First-principles data

According to GGA-PBE, the (001) surface of reidite (ZrSiO4) (space group I41/a) (10.6 Å film) has an electron affinity χ of 3.4 eV.
According to GGA-PBEsol, W substituting for Mo (next to 1 Mo, 4 Si, 6 Ta and 4 Zr) in Zr3Ta3Mo2Si4 (space group Amm2) (1 in 4) has a substitutional energy of 0.2 eV.
According to HSE, hexagonal Cs3 Cu1 O1 (space group P6_3/mmc) has a computed VBM–CBM gap of 2.4 eV.
At the GGA-PBE level, a neutral interstitial C atom in A15 Ta3Ge (32-atom cell) shows a density of electronic states g(E) within roughly 0.4 eV on either side of the Fermi level of 0.706 states/eV per atom.
At the GGA-PBEsol level, a neutral O vacancy defect (site 1 of 2) in rhombohedral Al1 Ga1 O3 (space group R32) (40-atom cell, from the pure elements) shows an E_f of 5.0 eV.
At the rVV10 level, rutile titanium dioxide (space group P4_2/mnm) (remark: doubtful: it includes the strain energy of another functional's geometry) shows a formation enthalpy of -3.2 eV atom⁻¹. As measured, it has a formation enthalpy of -944 kJ/mol (rutile, 298 K).
According to r²SCAN, the (010) surface of InAl2P3 (space group Imm2) (17.8 Å film) has an IP of 5.8 eV.
At the r²SCAN level, the (001) surface of scheelite-type NaO4I (space group I41/a) (5.7 Å film) shows a ⟨dNN⟩ of 1.881 Å, a geometric slab thickness excluding atomic radii of 4.951 Å and a closest atom–atom distance of 1.768 Å.
According to r²SCAN, orthorhombic Ca2 In1(010) surface (space group Pnma) (10.6 Å film) (remark: doubtful) has a density of electronic states g(E) within roughly 0.2 eV on either side of the Fermi level of 0.758 states/eV per atom.
At the optB88-vdW level, Cl substituting for Se (site 1 of 4) in Pt3Se4Te2 (space group P3m1) (1 in 16) shows a density of electronic states g(E) within roughly 0.4 eV on either side of the Fermi level of 0.323 states/eV per atom.
According to HSE06@PBE, tetragonal Ba2 Hf1 O4(001) surface (space group I4/mmm) (6.8 Å film) has an IP of 4.8 eV.
At the GGA-PBE level, the (0001) surface of Mo3Sn (space group P63/mmc) (4.7 Å film) shows a work function Φ of 4.6 eV.
According to GGA-PBE, O substituting for N (site 2 of 2) in B3C6PN2 (space group P1) (1 in 8) (remark: doubtful: it includes the strain energy of another functional's geometry) has a substitutional energy of 0.0 eV.
At the GGA-PBEsol level, a Si substitutional on Ge in orthorhombic Ge1 O4 Sn1 (space group Cmmm) (1 in 4) shows a unit-cell edge length a of 6.416 Å, a cell length b of 6.528 Å, a lattice constant c of 3.029 Å, an avg. dopant–NN distance (6 neighbors) of 1.842 Å and a change in average atomic volume of -1.926 %.
At the GGA-PBE level, monoclinic Al2 Ga1 In1 N4 (space group Pm) shows a unit-cell edge length a of 5.304 Å, a cell length b of 3.247 Å, a lattice constant c of 5.661 Å, a ρ_calc of 5.017 g/cm^3, a ⟨dNN⟩ of 1.940 Å and an average distance from Ga to its 4 nearest neighbors of 1.965 Å.
According to DFT-LDA, tetragonal Hf1 O8 Si2 Zr1 (space group I-4m2) has an average volume per atom of 11 Å^3/atom.
According to GGA-PBE, rhombohedral Fe1 Ru1 Se2 Zr2 (space group R3m) has a unit-cell edge length a of 4.220 Å, a lattice constant c of 20.80 Å, a ρ_calc of 7.723 g/cm^3, a ⟨dNN⟩ of 2.543 Å and a closest atom–atom distance of 2.502 Å.
At the r²SCAN+rVV10 level, trigonal Al3 Ni2 Ti1(10-10) surface (space group P-3m1) (4.8 Å film) (remark: doubtful: it includes the strain energy of another functional's geometry) shows an E_surf of 1.8 J m⁻².
According to rev-vdW-DF2, an In substitutional on Mo (next to 3 S and 3 Te) in trigonal Mo2 S1 Se1 Te2 (space group P3m1) (1 in 8) has a substitutional energy of 3.4 eV.
At the PET-OMAD-S+D3(BJ) (machine-learned potential) level, an Ag substitutional on Zn in rhombohedral Cd1 S1 Se1 Zn1 (space group R3m) (1 in 7) shows a substitutional energy of 1.5 eV.
According to vdW-DF-C09, a freestanding sheet of tetragonal Mg1 O4 Pb3 (space group I4mm) (1 layer) (remark: doubtful) has an IP of 4.3 eV.
According to GGA-PBEsol, L12 Ni3Pt(111) surface (4.2 Å film) has a ⟨dNN⟩ of 2.476 Å, a geometric slab thickness excluding atomic radii of 2.072 Å and a closest atom–atom distance of 2.458 Å.
According to r²SCAN, orthorhombic Ga2 In2 P3 Sb1 (space group Cmm2) has a bulk modulus B0 of 67 GPa.
At the GGA-PBEsol level, orthorhombic Ge1 O4 Si1(100) surface (space group Cmmm) (12.1 Å film) shows a ⟨dNN⟩ of 1.772 Å, a geometric slab thickness excluding atomic radii of 11.75 Å and a closest atom–atom distance of 1.689 Å.